Simulation summary

r2SCAN run on Tm2NiSn6 (space group Cmmm), (110) surface, ending in Sn over Tm finished: work function φ = 4.14 eV
r²SCAN+rVV10 run on (110) Ag₂InAlTe₄ surface (space group I4̄), AgAlTe₂ termination above Te, from the bulk band edges finished: IP = 5.35 eV
r²SCAN with HSE06 band edges run on Y₃CuGeSe₇ (space group P6₃), point defect Ge_Y, at the allowed chemical potentials that minimize its formation energy (remark: further charges may be stable) finished: formation energy (EF = Eg/2) = 0.69 eV
r2SCAN run on (103) ZrNb₂C₂ surface (space group Immm), Nb termination above ZrC₂ finished: directionally averaged tensile surface stress = 2.9 N/m
r2SCAN run on (100) BaHf₂O₅ surface (space group C2/m), O termination above BaO, from the bulk band edges finished: conduction band minimum below the vacuum level = 2.59 eV
HSE06 run on CaAs₂O₆ (space group P3̄1m), point defect C_O finished: charge-state transition level (0/1−) referenced to the VBM = 4.26 eV, charge-state transition level (0/1−) under the CBM = 1.45 eV
r²SCAN with HSE06 band edges run on Na2PtH6 (space group Fm-3m), Na vacancy, in equilibrium with the phases into which the crystal would decompose (remark: further charges may be stable) finished: formation energy (EF = Eg/2) = 2.71 eV
DD-RSH-CAM run on monoclinic As2Se3 (space group P21/c), Ge on As's site, site 4e at 0.37 0.2 0.76 (remark: further charges may be stable) finished: charge-state transition level (1+/1−) referenced to the VBM = 0.99 eV, charge-state transition level (1+/1−) under the CBM = 1.26 eV
HSE06 run on Si, Ga_Si-B_Si finished: binding energy Eb for EF at the VBM (energy released on pairing) = 0.20 eV, binding energy Eb for EF at midgap (energy released on pairing) = -0.42 eV, binding energy Eb for EF at the CBM (energy released on pairing) = -0.42 eV, binding energy Eb for neutral pair from neutral constituents (energy released on pairing) = 0.20 eV
DD-RSH-CAM run on Tb₃WO₆(BO₃) (space group P6₃), point defect Mg_Tb (remark: 4f levels left out) finished: charge-state transition level (1+/1−) referenced to the VBM = 2.20 eV, charge-state transition level (1+/1−) under the CBM = 3.99 eV
HSE06 run on verbeekite (PdSe₂), (001)-oriented surface, Se termination above Pd, from the bulk band edges finished: IP = 5.77 eV
HSE06 run on Ba₃Lu₄O₉ (space group R3), point defect F_O, Wyckoff 9b, (x, y, z) = (0.0, 0.54, 0.58) finished: charge-state transition level (1+/0) referenced to the VBM = 4.63 eV, charge-state transition level (1+/0) under the CBM = 0.46 eV
r²SCAN+rVV10 with HSE06 band edges run on 2H-WTe₂ (space group P6₃/mmc), point defect Nb_W, at the allowed chemical potentials that minimize its formation energy (remark: further charges may be stable) finished: E_f(q = 0, EF = E_VBM) = 0.41 eV, E_f(q = -1, EF = E_VBM) = 0.48 eV
DD-RSH-CAM run on Rb₂YScTe₄ (space group P2/m), point defect V_Te, 2n site at (0.28, 0.5, 0.31) (remark: further charges may be stable) finished: charge-state transition level (2+/1+) referenced to the VBM = 1.36 eV, charge-state transition level (2+/1+) under the CBM = 0.83 eV
r²SCAN with HSE06 band edges run on ZrO₂ (space group P4₂/nmc), point defect Tiᵢ (remark: further charges may be stable) finished: no. of unpaired electrons for defect charge +4 = 0.00, no. of unpaired electrons for defect charge +2 = 2, no. of unpaired electrons for defect charge +1 = 1, no. of unpaired electrons for defect charge 0 = 0.00
r²SCAN+rVV10 run on (101̄0) Ho₇PtI₁₂ surface (space group R3̄), I termination above I, I, Ho, I, Ho, I, I, Ho and HoPt, from the bulk band edges (remark: 4f levels left out) finished: IP = 3.71 eV